First-principles data

Compound  System  Functional  Remark  Base-10 logarithm of the zero-point-corrected forward rate in s⁻¹ at 125 °C  Base-10 logarithm of the zero-point-corrected forward rate in s⁻¹ at 400 °C  log10(k$_{reverse}$ [s⁻¹]) at 125 °C, incl. ZPE  log10(k$_{reverse}$ [s⁻¹]) at 400 °C, incl. ZPE
gallium dangling bond back-bonded to three arsenic atoms near the interface of HfO$_{2}$ with the (110) surface of GaAs  1.0 Å into the GaAs from interface 2, the lower (110) face of GaAs against HfO2, total charge +1, reaction: Ga-H + H in a bond of the channel → bare Ga + H2  HISS + transition-state theory with a kT/h prefactor  one path at one site in one model; the bonds that change differ from those named; not checked against measurements  -2.2  4.2  3.3  7.5